Q: What does DFT (PBEsol) give for zinc blende AlN co-doped with 25% Zn and 25% Si on the cation sites (fully relaxed Al₂₄Zn₁₂Si₁₂N₄₈ supercell, one special quasi-random structure) (remark: not checked against measurements)?
A: The lattice constant a is 4.368 Å.

Task: estimate the hybrid DFT (HSE06) result for polar orthorhombic (Pca21) Hf0.5Zr0.5O2 with B on 6.25% of the cation sites and compensating vacancies on 1.56% of the O sites (stress-free, one quasi-random Hf15Zr15B2O63 cell) (remark: not checked against measurements).
Answer: lattice constant a 5.251 Å, lattice constant b 5.066 Å and lattice constant c 5.063 Å